Calculated properties

Calculations on Rh(C2H4)2(acac) adsorbed on Rh(211) precovered with 5.6 CH3 per nm² (1.78 nm² cell, acac: acetylacetonate) with rev-vdW-DF2 (remark: this method missed its lab check on clean surfaces) yield an adsorption energy (negative if bound) of -0.94 eV.

With HSE06-D3//r2SCAN+rVV10, we obtain for SiMe3(NHSiMe3) adsorbed on bare bixbyite Y2O3(111) (non-dissociative adsorption, θ = 0.52 nm⁻²) (remark: not checked against measurements) an adsorption energy (negative if bound) of -1.88 eV.

Calculations on CH4 adsorbate on the clean (111) surface of gold (non-dissociative adsorption, θ = 0.86 nm⁻²) with vdW-DF2 (remark: the same calculation in r2SCAN+rVV10 missed its lab check; the real surface's reconstruction is left out) yield an adsorption energy (negative if bound) of -0.14 eV.

With r2SCAN+rVV10//rev-vdW-DF2, we obtain for SiH4 adsorbed on Ru(0001) precovered with 3.1 Me-amd per nm² (1.59 nm² cell, Me-amd: N,N'-dimethylacetamidinate) (remark: the same calculation in rev-vdW-DF2 missed its lab check on clean surfaces; an adsorbed state may be short-lived; it may split as it lands) an adsorption energy (negative if bound) of -2.30 eV.

Calculations on Rh(CH2CHCH2)(CO)2 adsorbed on Si-terminated MnP-type RhSi(011) (axes b < a < c) precovered with 20.2 Rh per nm² (1.58 nm² cell) with optB88-vdW//rev-vdW-DF2 (remark: the same calculation in rev-vdW-DF2 missed its lab check on clean surfaces; an adsorbed state may be short-lived; it may split as it lands) yield an adsorption energy (negative if bound) of -4.47 eV and a change in adsorption energy from the clean surface (positive if weaker) of -1.74 eV.

With rev-vdW-DF2, we obtain for EtCpH* on Ir(100) (EtCpH: 1-ethylcyclopentadiene) (remark: this method missed its lab check) an adsorption energy (negative if bound) of -3.14 eV and a formation energy (against CH4(g) and H2(g)) of 3.96 eV.

Calculations on AlH(CH3)2* on Al-terminated RuAl(100) precovered by PF3* at 1.9 nm⁻² (lateral cell area: 1.07 nm²) with optB88-vdW//rev-vdW-DF2 (remark: the same calculation in rev-vdW-DF2 missed its lab check on clean surfaces; it may split as it lands) yield an adsorption energy (negative if bound) of -2.18 eV and a change in adsorption energy from the clean surface (positive if weaker) of -0.21 eV.

Calculations on MoO2(acac)2 on Mo(321) bearing 16.2 B per square nanometre (1.67 nm² cell, acac: acetylacetonate) with r2SCAN+rVV10//rev-vdW-DF2 (remark: the same calculation in rev-vdW-DF2 missed its lab check on clean surfaces) yield an adsorption energy (negative if bound) of -4.85 eV.